At the DFT-r2SCAN level, AgCd8 in I4/mmm shows a net magnetic moment μ of 0.0 μ_B/atom.
At the r²SCAN+rVV10 level, B2AsP(101) surface in #122 (remark: may be polar) shows a surface energy γ of 2.2 J/m2.
At the r²SCAN+D4 level, α-As2Se3 shows a net magnetic moment μ of 0.0 μ_B/atom.
At the DFT-r2SCAN level, LuLa2LiSi2O8F2 in #2 shows a net magnetic moment μ of 0.0 μ_B/atom.
At the DFT-r2SCAN level, TaSn2GaO6 in #146 shows a formation energy of -2.1 eV per atom.
According to DFT-HSE06, WN18 in #147 has a theoretical smallest direct gap of 2.73 eV.
At the DFT-r2SCAN level, CuPr2Ge6H3 in #12 shows a D_calc of 5.89 g cm⁻³, a signed distance to the hull of all other phases (positive above) of 175 meV/atom and a DOS at the Fermi level of 0.20 per eV per atom.
According to DFT-HSE06, AlB31N32 in P-43m has a net magnetic moment μ of 0.0 μ_B/atom.
At the DFT-r2SCAN level, W2VTi(110) surface in #225 shows a surface energy γ of 2.7 J/m2.
According to DFT-r2SCAN, Zr6Co5Bi6 in P-4m2 has a net magnetic moment μ of 0.0 μ_B/atom.
At the r²SCAN+U, scaled to measurement level, MgAgPS4 in #82 shows a r²SCAN+U emission energy Eem of Mn²⁺ of 1.70 eV.
According to r²SCAN0, BaY3Si8CN13 in P3 has a net magnetic moment μ of 0.0 μ_B/atom.
According to DFT-r2SCAN, Ru2O2F5 in P-1 has a formation energy of -1.6 eV per atom.
According to DFT-r2SCAN, NiMgCaH4 in #198 has a net magnetic moment μ of 0.0 μ_B/atom.
According to DFT-r2SCAN, Pt9NiMg2 in #123 has an average volume per atom of 15 Å^3/atom.
At the DFT-r2SCAN level, La3Ga3Al2HfO14 in P321 shows a bulk modulus K of 137 GPa.